[hybrid DFT (HSE06)] Ta2Si [I4/mcm, tetragonal], substitutional Bi impurity at the Si site (Bi_Si), 1 in every 8 substituted: density of states within about 0.4 eV of the Fermi energy = 0.458 states/eV per atom
[DFT (r2SCAN)] TaNbMoAl9 [Fmm2, orthorhombic], substitutional Pb impurity at the Al site (Pb_Al) (next to 8 Al, 2 Mo and 2 Nb), 1 in every 27 substituted: density of states within about 0.4 eV of the Fermi energy = 0.337 states/eV per atom
[DFT (r2SCAN)] HfZr2C3 [I4/mmm, tetragonal]: density of states within about 0.4 eV of the Fermi energy = 0.131 states/eV per atom
[DFT (PBEsol)] AuCu3-type ScGa3 (remark: doubtful): density of states within about 0.4 eV of the Fermi energy = 0.346 states/eV per atom
[DFT (r2SCAN)] GeBi2Se4 [R-3m, rhombohedral], neutral Se on the Bi site (Se_Bi), biaxial ε_∥ = +0.8%, (0001) plane in the ordered lattice's basis, cell size 28 atoms: density of states within about 0.4 eV of the Fermi energy = 0.391 states/eV per atom
[DFT (r2SCAN)] Ir4Rh5 [I4/mmm, tetragonal]: density of states within about 0.4 eV of the Fermi energy = 1.094 states/eV per atom
[DFT (PBEsol)] Ca4AlSn3 [C2/c]: density of states within about 0.4 eV of the Fermi energy = 0.288 states/eV per atom
[HISS] La4RhPtTe2 [P2/m, monoclinic]: density of states within about 0.4 eV of the Fermi energy = 0.503 states/eV per atom
[DFT (PBEsol)] PdTe2 [P-3m1], Ca substituting for Pd, 1 in 9: density of states within about 0.4 eV of the Fermi energy = 0.557 states/eV per atom
[DFT (PBEsol)] La2Ru3Co [R-3m, rhombohedral], substitutional Ba impurity at the La site (Ba_La), 1 in every 8 substituted: density of states within about 0.4 eV of the Fermi energy = 1.387 states/eV per atom, spin polarization near the Fermi level = -25.22 %, total spin magnetic moment of the cell = 3.804 μ_B, max. atomic spin moment m_s = 0.968 μ_B
[EV93] ZnMnAsO [P4mm] (remark: doubtful): density of states within about 0.4 eV of the Fermi energy = 0.350 states/eV per atom
[rev-vdW-DF2] Ti2IrCo2PtAl2 [P-4m2, tetragonal]: density of states within about 0.4 eV of the Fermi energy = 0.622 states/eV per atom, spin polarization near the Fermi level = 15.68 %, max. atomic spin moment m_s = 1.084 μ_B
[DFT (PBEsol)] MgTiPtPd [F-43m, cubic], neutral Pt on the Mg site (Pt_Mg), 32-atom host supercell: density of states within about 0.4 eV of the Fermi energy = 0.774 states/eV per atom
[revTPSS] GePTe3 [P21/m]: density of states within about 0.4 eV of the Fermi energy = 0.449 states/eV per atom
[DFT (r2SCAN)] Pd14AuBi [P4/mmm, tetragonal], neutral H interstitial (H_i), 32-atom host supercell: density of states within about 0.4 eV of the Fermi energy = 1.235 states/eV per atom
[DFT (r2SCAN)] Sn3Ge7Si2 [C2, monoclinic], neutral missing Ge atom (V_Ge) (site 4 of 6), 36-atom host supercell: density of states within about 0.4 eV of the Fermi energy = 0.163 states/eV per atom
[optPBE-vdW] ScZr4N [P-1, triclinic], neutral interstitial Zr (Zr_i), 36-atom host supercell: density of states within about 0.4 eV of the Fermi energy = 0.963 states/eV per atom
[hybrid DFT (HSE06)] MoAl5 [P6322, hexagonal], substitutional Sn impurity at the Mo site (Sn_Mo), 1 in every 8 substituted: density of states within about 0.4 eV of the Fermi energy = 0.260 states/eV per atom
[r2SCAN+SOC] Mg9La17Y [I4mm, tetragonal]: density of states within about 0.4 eV of the Fermi energy = 1.157 states/eV per atom
[DFT (PBEsol)] TiNbSi4 [C2/m, monoclinic], neutral missing Nb atom (V_Nb), 36-atom host supercell: density of states within about 0.4 eV of the Fermi energy = 0.330 states/eV per atom
[DFT (r2SCAN)] MnPd14Au [P4/mmm, tetragonal]: density of states within about 0.4 eV of the Fermi energy = 1.181 states/eV per atom, spin polarization near the Fermi level = -22.22 %, max. atomic spin moment m_s = 4.322 μ_B
[DFT (r2SCAN)] Y2Mg3Si2 [P-1, triclinic]: density of states within about 0.4 eV of the Fermi energy = 0.447 states/eV per atom
[DFT (PBEsol)] EuAg5 [P6/mmm, hexagonal], substitutional Hf impurity at the Eu site (Hf_Eu), 1 in every 6 substituted: density of states within about 0.4 eV of the Fermi energy = 1.327 states/eV per atom, spin polarization near the Fermi level = 66.64 %, total spin magnetic moment of the cell = 36.24 μ_B, max. atomic spin moment m_s = 6.873 μ_B
[DFT (PBEsol)] HfTi4S4Se6 [P3m1, trigonal]: density of states within about 0.4 eV of the Fermi energy = 0.358 states/eV per atom
[DFT (PBEsol)] Co5Pt3Pd2 [P4/mmm], Au substituting for Co (next to 4 Co, 4 Pd and 4 Pt), 10% Au: density of states within about 0.4 eV of the Fermi energy = 1.170 states/eV per atom, spin polarization near the Fermi level = -62.52 %, total spin magnetic moment of the cell = 20.45 μ_B, max. atomic spin moment m_s = 1.964 μ_B
[r2SCAN-L] CoWP2 [P63/mmc, hexagonal], substitutional Ni impurity at the Co site (Ni_Co), 1 in every 8 substituted: density of states within about 0.4 eV of the Fermi energy = 0.393 states/eV per atom
[DFT (LDA)] Ni2CuSn [P4/mmm], neutral Cu-on-Sn antisite, 32-atom cell: density of states within about 0.4 eV of the Fermi energy = 0.493 states/eV per atom
[hybrid DFT (HSE06)] Sc4RhPdGa2 [R-3m, rhombohedral]: density of states within about 0.4 eV of the Fermi energy = 0.455 states/eV per atom
[DFT (r2SCAN)] Ti2Pd2Ni2InAl [P-4m2], neutral Ti vacancy (8-fold site), 32-atom cell: density of states within about 0.4 eV of the Fermi energy = 0.696 states/eV per atom
[MS0] Sc2TiB6 [P-31m, trigonal], substitutional Lu impurity at the Sc site (Lu_Sc), 1 in every 12 substituted: density of states within about 0.4 eV of the Fermi energy = 0.251 states/eV per atom
[DFT (r2SCAN)] tetragonal spinel ZnV2O4, substitutional Co impurity at the Zn site (Co_Zn), 1 in every 4 substituted (remark: not the ground state): density of states within about 0.4 eV of the Fermi energy = 0.468 states/eV per atom, spin polarization near the Fermi level = 99.55 %, total spin magnetic moment of the cell = 19 μ_B, max. atomic spin moment m_s = 2.543 μ_B
[HSE03] Ca2Pt3PdGe4 [P-4m2, tetragonal], neutral missing Ca atom (V_Ca), 30-atom host supercell: density of states within about 0.4 eV of the Fermi energy = 0.414 states/eV per atom